DFT results

Formula, Space group, System, Functional, Remark, Result
"the aqueous conversion of [Bi(HO2)(OH)(H2O)3]⁺ (square pyramidal, singlet, ligand bound by 1 O, protonated at O) to [Bi(HO2)(OH)(H2O)5]⁺ (pentagonal bipyramidal, singlet, ligand bound by 1 O, protonated at O)", -, "balanced by liquid water; ligand, in any protonation state: peroxide", ωB97M-V/SMD//B3LYP-D4 with 12 explicit outer waters and a learned potential's vibrations, not checked against measurements; unsure by about 10 kJ/mol, standard Gibbs energy change at 25 °C 4.0 kJ/mol
monoclinic zirconium oxide, P21/c, "H-H pair (H_i–H_i), charge -1, spin 1/2, about C1 symmetry, nucleus: Zr with 7 O at 2.06 to 2.28 Å, 3.32 Å from the atom with the most spin", DFT-HSE06, "hardly checked against measurements for such a metal; this charge is never the stable one; the orbital term is left out, and may be large; the isotropic part lacks core polarization", axial ⁹¹Zr hyperfine coupling b (A∥ = a + 2b) -1.21 MHz
Rh (metallic rhodium), Fm-3m, "substrate-free layer, 1.1 nm thick, parallel to the (111) plane, 5 atomic layers, with 8 F atoms/nm² adsorbed in an ordered layer on the top face", DFT-r2SCAN, -, height of F above the film's highest atom 1.60 Å; shortest distance from adsorbed F to Rh 2.09 Å
a-InGaZnO4, -, "O atom (bonded to 3 In at 2.09 to 2.18 Å), defect-free, quenched sample 8", r²SCAN with semicore states, such values missed their lab check; a learned potential made the glass, quadrupole coupling C_Q of ¹⁷O 5.08 MHz
Zn substituting for Ru at the Σ3 (112)[1-10] symmetric tilt grain boundary in CsCl-type RuAl, -, 4.59 solute atoms per nm², LAK + Landauer transport, the same calculation in r2SCAN missed its lab check on pure metals' clean boundaries; the solute changed the boundary's structure; may not be converged, specific resistance added to the clean boundary's 1 fΩ m²; specific resistance 1.70 fΩ m²; mean electron reflection probability 69.9 %; Landauer conductance per area 0.4109 ×10¹⁵ S/m²
"In-Ga-Zn oxide (amorphous, 1:4:1 metal atomic ratio)", -, "Ga atom (neighbours O at 1.80, 1.84 and 1.87 Å; nearest metal Ga at 2.94 Å; 1.86 Å from the defect) with the most spin in its sphere at an O vacancy (charge +1; the missing O was bonded to 1 In and 2 Ga; nearest metals Ga at 1.8 Å, Ga at 1.9 Å, In at 2.2 Å, Ga at 3.0 Å and Ga at 3.2 Å)", HSE06 on r²SCAN geometries, not checked against measurements; a learned potential made the glass; this method's Ga and In couplings were 30 to 70% too small in two measured radicals; the isotropic part lacks core polarization; this form is never the stable one in HSE06, isotropic ⁶⁹Ga hyperfine coupling 1139 MHz; principal ⁶⁹Ga hyperfine value (smallest in size) 1075 MHz; principal ⁶⁹Ga hyperfine value (middle in size) 1077 MHz; principal ⁶⁹Ga hyperfine value (largest in size) 1263 MHz
"Mo_5 on Si(111) terminated with 1 ML CH3, counted as one CH3 per top Si atom", -, lowest heaped or upright form, r²SCAN+rVV10, -, shortest Mo-Mo distance within the cluster 2.25 Å; shortest distance to a surface H atom 2.10 Å; net Bader charge on the cluster 0.21 e; net Hirshfeld spin moment on the cluster 0.0 μB; adhesion energy against the free cluster frozen in this shape (positive if bound) 1.34 eV
V_O–N complex near the a-HfO2/a-InGaZn4O7 interface, -, 0.9 Å into the amorphous InGaZn4O7 from interface 2, HISS, one site in one model; a metastable level in HSE06; the same calculation in HSE06 missed its lab check, transition level above valence band of amorphous InGaZn4O7 (0/-1) 2.09 eV
beta-Ga2O3, C2/m, "F migration by the interstitial mechanism, path: the lowest for long-range travel along one line, charge -1", DFT-HSE06, not checked against measurements, lowest principal value of the saddle's elastic dipole less the ground state's orientation average (positive if it expands the crystal) -8.0 eV; middle principal value of the saddle's elastic dipole less the ground state's orientation average (positive if it expands the crystal) -0.5 eV; highest principal value of the saddle's elastic dipole less the ground state's orientation average (positive if it expands the crystal) 3.2 eV
alpha-quartz silicon dioxide, -, "C atom occupying an O lattice site (CO), net spin 1 μB at charge +1 and 2 μB at charge 0, in a metastable form at charge +1", DD-r²SCAN, one charge is never the lowest (negative U), transition level above valence band (+1/0) 2.88 eV; transition level below conduction band (+1/0) 7.70 eV
H adsorbed on the Ir(111) surface with 1.9 preadsorbed EtCp ligands per nm², -, 1.61 nm² cell, optB88-vdW//rev-vdW-DF2, the same calculation in rev-vdW-DF2 missed its lab check on clean surfaces; the clean surface's cell may differ in width, change in adsorption energy from the clean surface (positive if weaker) 0.13 eV
non-crystalline Si3N4 with 4.3 surface NH2 and 4.3 surface NH per square nanometer, -, "reaction [C2H3O2]* + Mo(MeCp)(CO)2(NO) → [C2H3O2]Mo(MeCp)(CO)(NO)* + CO (Mo(MeCp)(CO)2(NO) = dicarbonyl(methylcyclopentadienyl)(nitrosyl)molybdenum) at a full inhibitor layer of acetic acid (bound by AcOH + NH2* → C2H3O2* + NH3; 4.3 per nm²), 1.16 nm² cell, gas at 10 Pa", transition-state theory on optB88-vdW//r²SCAN+rVV10, not checked against measurements; an unconfirmed saddle; its edge-sharing tetrahedra may be unusually reactive; one patch of a glass that a learned potential made; the slab has a lower form; with estimated vibrations, Arrhenius activation energy of the reaction from the adsorbed state (250 °C) 1.91 eV; log10 of the rate constant of the reaction from the adsorbed state in s⁻¹ (250 °C) -6.0; log10 of the reverse rate constant in s⁻¹ (250 °C) 7.4; log10 of the reaction probability per collision (250 °C) -14.7
single Cu adatom on one pseudomorphic layer of Nb grown on Ta(110), -, -, r²SCAN+rVV10, the added element's arrangement is assumed, distance to the nearest Nb atom (at the easiest hop's saddle) 2.53 Å; height above the clean surface's outermost atom (at the easiest hop's saddle) 1.99 Å; Bader charge (at the easiest hop's saddle) -0.45 e; magnitude of its Hirshfeld spin moment (at the easiest hop's saddle) 0.00 μB
gas-phase dissociative ionization e⁻ + InHMeCl → InHMe⁺ + Cl + 2 e⁻, -, -, r²SCAN-D4//ωB97X-D3(BJ), not checked against measurements, thermochemical threshold energy at 0 K 10.55 eV
"In-Ga-Zn oxide (amorphous, 10:1:1 metal atomic ratio)", -, "O atom (bonded to 3 In and 1 Zn; to 2 In and 1 Zn without the defect; 2.65 Å from the defect) at interstitial H (charge -1; as H on metal; nearest metals Zn at 1.8 Å, In at 2.0 Å, In at 2.1 Å, Zn at 3.2 Å and In at 3.3 Å)", DFT-r2SCAN, such values missed their lab check; a learned potential made the glass; usually not the lowest form at this charge, quadrupole coupling C_Q of ¹⁷O 2.41 MHz; field-gradient asymmetry η 0.59
clean W(110), -, "Mo(CO)6 adsorbed on a full inhibitor layer of 1,3-dimethylimidazol-2-ylidene (bound by IMe → C5H7N2* + ½ H2; 3.4 per nm²), 1.48 nm² cell", transition-state theory on r²SCAN+rVV10, not checked against measurements; with estimated vibrations, Arrhenius activation energy of molecular desorption (250 °C) 0.43 eV; log10 of the prefactor of molecular desorption in s⁻¹ (250 °C) 16.4; log10 of the rate constant of molecular desorption in s⁻¹ (150 °C) 11.2; log10 of the rate constant of molecular desorption in s⁻¹ (250 °C) 12.2; log10 of the rate constant of molecular desorption in s⁻¹ (350 °C) 12.9
reaction AlH(Cp)* → AlH* + (Cp)* on Al/Ni-terminated NiAl(110), -, -, rev-vdW-DF2, "this method missed its lab check; the barrier may be too low, as DFT didn't follow the whole path", activation barrier from the adsorbed reactant 1.30 eV
"In-substituted h-BN monolayer with an adjacent V_N, In on the B sublattice, free-standing", -, -, DFT-HSE06, -, most stable charge with Fermi level in mid gap 0.00 e; highest stable charge 1 e; lowest stable charge -1 e
OH-terminated amorphous TiO2 (4.1 OH nm⁻²), -, "reaction Ru(tmm)(CO)3 → Ru(tmm)(CO)2* + CO (Ru(tmm)(CO)3 = tricarbonyl(trimethylenemethane)ruthenium) at a full inhibitor layer of aniline (bound by aniline + OH* → C6H6N* + H2O; 2.7 per nm²), 1.46 nm² cell, gas at 10 Pa", transition-state theory on HSE06-D3(BJ)//r²SCAN+rVV10, "not checked against measurements; from a constrained structure, not a true saddle; one patch of a glass that a learned potential made; with estimated vibrations", log10 of the rate constant of the reaction from the adsorbed state in s⁻¹ (250 °C) -5.4
dissociation of adsorbed SiBr3N(CH3)2 into adsorbed N(CH3)2 and SiBr3 on the Si-terminated (112) surface of tetragonal MoSi2, -, -, harmonic transition-state theory on RPBE//rev-vdW-DF2, "only an estimate, as no saddle converged; the reactant is unbound in this method, so this means little", log10 of the forward rate constant in s⁻¹ (200 °C) 5.6; log10 of the forward rate constant in s⁻¹ (300 °C) 7.1; log10 of the forward rate constant in s⁻¹ (400 °C) 8.1
H-atom loss on electron ionization of gaseous SnHBr (products: SnBr⁺ + H + 2 e⁻), -, -, r²SCAN-D4//ωB97X-D3(BJ), not checked against measurements, thermochemical threshold energy at 0 K 9.60 eV
2H-aluminium nitride, -, "As atom occupying an Al lattice site (AsAl), charge +2, atom: Al with 4 N at 1.86 to 1.97 Å, 3.2 Å from the defect", r²SCAN ΔSCF, "such values missed their lab check, which had only other elements", core-level Al 2p binding-energy shift (relative to the perfect crystal) 1.16 eV; initial-state part of the Al 2p shift (relative to the perfect crystal) 1.15 eV; final-state (screening) part of the Al 2p shift (relative to the perfect crystal) 0.01 eV
third transition state in the aqueous cleavage of the Si-O bond of Si(OSi(OH)3)2(OH)-OSi(OH)3 (a cluster model of SiO2) by OH⁻, -, "3 further explicit waters, etchant at 1 mol/L, associative path; at this point: Si-O breaks", B3LYP-D4/C-PCM, -, Si-O distance (bond to the leaving group) 2.271 Å; magnitude of the imaginary frequency 163 cm-1
zinc blende carborundum, -, "Ag atom occupying a C lattice site (AgC), charge +3, no free-carrier scattering, 1e20 defects/cm³", HSE06 (partly with r²SCAN force constants) + T-matrix and Boltzmann transport, "the same calculation in r2SCAN missed its lab check on dopants that give free carriers; the defect's scattering is probably a little low; from a small supercell, whose images affect the defect strongly", mean phonon-defect scattering rate (2 THz) 51 ns⁻¹; mean phonon-defect scattering rate (3 THz) 6.0 ns⁻¹; mean phonon-defect scattering rate (4 THz) 9.5 ns⁻¹; mean phonon-defect scattering rate (6 THz) 35 ns⁻¹; mean phonon-defect scattering rate (8 THz) 120 ns⁻¹; mean phonon-defect scattering rate (12 THz) 150 ns⁻¹